{"formula": "AgPt", "sg": "P4/mmm", "xc": "DFT-PBEsol", "ρ_calc [g/cc]": 16.01, "nearest-neighbor distance averaged over all atoms [Å]": 2.750, "average bond length from Pt to its 12 closest atoms [Å]": 2.814, "average bond length from Ag to its 12 closest atoms [Å]": 2.814}
{"formula": "Ga1 In2 N6 Sc3", "sg": "No. 10", "xc": "DFT-PBEsol", "ρ_calc [g/cc]": 6.297, "nearest-neighbor distance averaged over all atoms [Å]": 2.230, "lattice parameter a [Å]": 5.464, "b-axis length [Å]": 3.196, "c-axis length [Å]": 7.827, "lattice angle β of the conventional cell [degrees]": 90.98}
{"formula": "Al1 Ga4 O12 Sc3", "sg": "No. 1", "xc": "DFT-PBEsol", "ρ_calc [g/cc]": 4.665, "nearest-neighbor distance averaged over all atoms [Å]": 1.875, "lattice parameter a [Å]": 6.276, "b-axis length [Å]": 6.447, "c-axis length [Å]": 6.682, "average bond length from Al to its 4 closest atoms [Å]": 1.778}
{"formula": "Na1 O6 Ta2", "sg": "No. 227", "xc": "DFT-PBEsol", "ρ_calc [g/cc]": 5.600, "nearest-neighbor distance averaged over all atoms [Å]": 2.110, "lattice parameter a [Å]": 10.45, "average bond length from Na to its 6 closest atoms [Å]": 3.236}
{"formula": "In4 N3 P1", "sg": "No. 215", "xc": "DFT-PBE", "ρ_calc [g/cc]": 6.012, "nearest-neighbor distance averaged over all atoms [Å]": 2.262, "lattice parameter a [Å]": 5.278, "average bond length from P to its 4 closest atoms [Å]": 2.459, "average bond length from N to its 4 closest atoms [Å]": 2.234}
{"formula": "C1 Li2 O3", "sg": "No. 12", "xc": "DFT-PBEsol", "ρ_calc [g/cc]": 2.305, "nearest-neighbor distance averaged over all atoms [Å]": 1.545, "lattice parameter a [Å]": 8.467, "b-axis length [Å]": 4.872, "c-axis length [Å]": 5.306, "lattice angle β of the conventional cell [degrees]": 103.5, "experiment": "C1 Li2 O3 (C2/c): density 2.11 g/cm³ (273 K)"}
{"formula": "As1 Mn1 O6 P1", "sg": "No. 149", "xc": "DFT-PBEsol", "ρ_calc [g/cc]": 4.803, "nearest-neighbor distance averaged over all atoms [Å]": 1.788, "lattice parameter a [Å]": 4.695, "c-axis length [Å]": 4.652, "average bond length from P to its 6 closest atoms [Å]": 1.721, "average bond length from As to its 6 closest atoms [Å]": 1.850}
{"formula": "As1 Ca2 Cd2 I2 Sb1", "sg": "No. 42", "xc": "DFT-PBE", "ρ_calc [g/cc]": 3.700, "nearest-neighbor distance averaged over all atoms [Å]": 2.804, "lattice parameter a [Å]": 9.630, "b-axis length [Å]": 10.37, "c-axis length [Å]": 13.59, "average bond length from As to its 4 closest atoms [Å]": 2.721}
{"formula": "BeAl2Ni3", "sg": "P-3m1", "xc": "DFT-PBE", "ρ_calc [g/cc]": 5.922, "nearest-neighbor distance averaged over all atoms [Å]": 2.400, "lattice parameter a [Å]": 3.977, "c-axis length [Å]": 4.893, "average bond length from Be to its 8 closest atoms [Å]": 2.432, "average bond length from Al to its 8 closest atoms [Å]": 2.443}
{"formula": "Pb4 Sc1 Ta1", "sg": "No. 22", "xc": "DFT-PBE", "ρ_calc [g/cc]": 11.63, "nearest-neighbor distance averaged over all atoms [Å]": 3.021, "lattice parameter a [Å]": 6.017, "b-axis length [Å]": 9.922, "c-axis length [Å]": 10.09, "average bond length from Pb to its 10 closest atoms [Å]": 3.265}
{"formula": "CsCl-type TaW", "xc": "DFT-PBEsol", "ρ_calc [g/cc]": 18.32, "nearest-neighbor distance averaged over all atoms [Å]": 2.779, "average bond length from W to its 8 closest atoms [Å]": 2.779, "average bond length from Ta to its 8 closest atoms [Å]": 2.779}
{"formula": "ordered In0.25Ga0.5Al0.25Sb0.25As0.75", "sg": "No. 8", "xc": "DFT-r2SCAN", "ρ_calc [g/cc]": 5.081, "nearest-neighbor distance averaged over all atoms [Å]": 2.503, "lattice parameter a [Å]": 13.82, "b-axis length [Å]": 4.171, "c-axis length [Å]": 7.227, "lattice angle β of the conventional cell [degrees]": 99.84}
{"formula": "γ-Ni2SiO4", "xc": "DFT-PBEsol", "ρ_calc [g/cc]": 5.384, "nearest-neighbor distance averaged over all atoms [Å]": 1.774, "lattice parameter a [Å]": 8.025, "average bond length from Si to its 4 closest atoms [Å]": 1.664, "experiment": "density 5.346 g/cm³ (spinel, from X-ray cell), a = 8.045 Å (spinel)"}
{"formula": "Co2 Fe2 Ni1 Ru1", "sg": "No. 107", "xc": "DFT-PBEsol", "ρ_calc [g/cc]": 9.739, "nearest-neighbor distance averaged over all atoms [Å]": 2.470, "lattice parameter a [Å]": 3.579, "c-axis length [Å]": 20.73, "average bond length from Ni to its 12 closest atoms [Å]": 2.501, "average bond length from Co to its 12 closest atoms [Å]": 2.503}
{"formula": "TaNbTe8", "sg": "P422", "xc": "DFT-PBEsol", "ρ_calc [g/cc]": 7.570, "nearest-neighbor distance averaged over all atoms [Å]": 2.861, "lattice parameter a [Å]": 6.476, "c-axis length [Å]": 6.772, "average bond length from Nb to its 8 closest atoms [Å]": 2.861, "average bond length from Ta to its 8 closest atoms [Å]": 2.862}
{"formula": "Ir3 Ni3 Pd2 Si4", "sg": "No. 6", "xc": "DFT-PBE", "ρ_calc [g/cc]": 11.35, "nearest-neighbor distance averaged over all atoms [Å]": 2.342, "lattice parameter a [Å]": 5.804, "b-axis length [Å]": 3.784, "c-axis length [Å]": 7.184, "lattice angle β of the conventional cell [degrees]": 91.07}